DFT-r2SCAN run on In8IrLa2(100) slab (space group P4/mmm, No. 123), outermost layer La2IrIn3, subsurface 5 In finished: work function = 3.41 eV
DFT-r2SCAN run on monoclinic HfO2, O–Si complex (O_{i}–Si_{Hf}) (remark: some electrons of Si_Hf–O_i(-4) may be the host's own; Si_Hf–O_i(-4) may not be converged) finished: (2−/4−) transition level above the valence band = 4.61 eV
DFT-HSE06 run on Ac3Si2S8I (space group C2/c, No. 15), I vacancy finished: (+/−) transition level above the valence band = 3.06 eV, (+/−) transition level below the conduction band = 0.94 eV
r²SCAN+U run on FeCuO3(10-11) slab (space group R-3, No. 148), outermost layer O, subsurface Cu, O and Fe finished: local moment on the copper atoms nearest the surface = 0.57 μ_B, local moment on the iron atoms nearest the surface = 3.09 μ_B
DFT-r2SCAN run on cubic perovskite CdRbF3(100) slab, outermost layer CdF2, subsurface RbF, from the bulk band edges finished: electron affinity = 2.61 eV
r²SCAN+rVV10 with HSE06 band edges run on RbDyS2 (space group R-3m), Fe on Dy's site finished: emission linewidth at 300 K for hole capture by the -1 charge state = 0.35 eV
r²SCAN+rVV10 run on Bi2GeS4 (space group R-3m, No. 166) finished: d_NN(Bi–S) = 2.71 Å, d_NN(Ge–S) = 2.73 Å
DFT-HSE06 run on ZrHfO4 (space group Pc, No. 7), Y–Sr complex (Y_{Hf}–Sr_{Hf}), ordered alloy phase finished: (0/−) acceptor level above the valence band = 0.86 eV, (0/−) acceptor level below the conduction band = 4.72 eV, (−/3−) transition level above the valence band = 1.46 eV, (−/3−) transition level below the conduction band = 4.13 eV
r²SCAN with HSE06 band edges run on ZrBaN2 (space group P4/nmm, No. 129), Ho replacing Ba (remark: 4f levels left out) finished: (+/0) donor level below the conduction band = 0.00 eV
DFT-HSE06 run on Ru3Zr2Sb2(01-12) slab (space group R3m, No. 160), outermost layer half a plane of Ru, subsurface 2 Sb, from the bulk band edges finished: VBM depth below vacuum = 4.64 eV
r²SCAN+rVV10 run on BiAsTe3 (space group R-3m, No. 166), random solid solution finished: enthalpy of formation = -0.11 eV per atom
DFT-r2SCAN run on WO3 (space group P4/nmm, No. 129) finished: computed minimum direct band gap with spin-orbit coupling = 0.89 eV [experiment: WO3 (P21/c): smallest direct gap 3.5 eV (direct optical gap, photoelectrochemical)]
DFT-HSE06 run on GaP, Zn_{i} diffusion, neutral finished: energy barrier for migration in three dimensions = 1.17 eV
DFT-r2SCAN run on Nb7BaO9(101) slab (space group P4/mmm, No. 123), outermost layer half a plane of O, subsurface Nb2O2 finished: surface energy σ = 1.78 J m-2
DFT-HSE06 run on wurtzite-stannite MgCu2SiSe4(010) slab, outermost layer 2 Se, subsurface 2 Cu, from the bulk band edges finished: electron affinity = 3.55 eV
DFT-HSE06 run on 14H-SiC(11-20) slab (space group P3m1, No. 156), outermost layer SiC, subsurface SiC, from the bulk band edges finished: electron affinity = 3.80 eV [experiment: SiC (6H, P63mc): electron affinity 3.8 eV]
DFT-r2SCAN run on zinc-blende SiGe (space group F-43m), Sb on Si's site next to Sn on Ge's site, an ordered alloy (remark: Sn_Ge(0) can rearrange into a lower defect) finished: E_bind (energy cost of separating the pair) for Sb_{Si}^• + Sn_{Ge}^× -> (Sb_{Si}–Sn_{Ge})^• = 0.01 eV
r²SCAN with HSE06 band edges run on Pb3ZrTi2O9 (space group Pmm2), Ti vacancy, in the growth that favours it most finished: energy of formation for net charge +1 with the electron chemical potential at the VBM = 4.30 eV, energy of formation for net charge 0 with the electron chemical potential at the VBM = 4.40 eV, energy of formation for net charge -1 with the electron chemical potential at the VBM = 5.16 eV, energy of formation for net charge -2 with the electron chemical potential at the VBM = 6.01 eV, energy of formation for net charge -4 with the electron chemical potential at the VBM = 6.86 eV
DFT-r2SCAN run on RuY6O12 (space group R-3, No. 148) finished: d_NN(Ru–O) = 1.94 Å, d_NN(Y–O) = 2.18 Å
DFT-r2SCAN run on A-type La2O3, vacancy–N complex (V_{O}–N_{O}) (remark: a level of N_O–v_O may be missing) finished: lowest energy found at a separation of 4.56 Å relative to the nearest-neighbor pair (charge state +1) = 0.11 eV, lowest energy found at a separation of 5.04 Å relative to the nearest-neighbor pair (charge state +1) = 0.02 eV
DFT-r2SCAN run on LaPd2Ge (space group Pnma), (010) surface, ending in Pd over LaGe finished: change in distance of the outermost Pd atoms from the slab midplane on relaxation = -0.21 Å
DD-RSH-CAM run on β-NbON, F replacing O finished: (+/0) donor level above the valence band = 2.80 eV, (+/0) donor level below the conduction band = 0.02 eV
DFT-r2SCAN run on Ag3PdSc4(100) slab (space group P4/mmm, No. 123), outermost layer half a plane of Sc, subsurface PdAg3 finished: work function = 3.18 eV
DFT-r2SCAN run on chalcopyrite AlCuSe2(101) slab, outermost layer Cu, subsurface Se and Cu, from the bulk band edges finished: electron affinity = 3.66 eV